First-principles data

According to r²SCAN, Rh2CuAl [Fm-3m] has a volume of 13.0 Å³ per atom.